Simulation summary

Formula & Space group & System & Functional & Remark & Quadrupolar coupling constant of ⁹¹Zr [MHz] \\
\hline
monoclinic zirconium oxide & P2$_1$/c & nearest-neighbor $\mathrm{V_{O}}$–$\mathrm{V_{O}}$ pair, charge +1, spin 1/2, on the O site with 4 Zr at a mean 2.21 Å and the O site with 3 Zr at a mean 2.09 Å, about C1 symmetry, nucleus: Zr with 7 O at 2.06 to 2.27 Å, 3.41 Å from the atom with the most spin & r²SCAN on HSE06 geometries & not checked against measurements & -28.2 \\
monoclinic HZO (HfZrO$_4$) & Pc & nearest-neighbor $\mathrm{H_{i}}$–$\mathrm{H_{i}}$ pair, polar orthorhombic phase, Hf and Zr in alternate (001) planes, charge -1, spin 1/2, about C1 symmetry, nucleus: Zr with 7 O at 2.06 to 2.33 Å and 1 H at 2.22 Å, 3.71 Å from the atom with the most spin & DD-PBE0 on HSE06 geometries & not checked against measurements; this charge is never the stable one & -19.4 \\
zircon-type ZrSiO$_4$ & - & $\mathrm{V_{Zr}}$ defect, charge +1, spin 1/2, about C1 symmetry, nucleus: Zr with 8 O at 2.00 to 2.38 Å, 2.38 Å from the atom with the most spin & DD-PBE0 on HSE06 geometries & the state is in doubt; the sign means little, as η is near 1 & -42.8 \\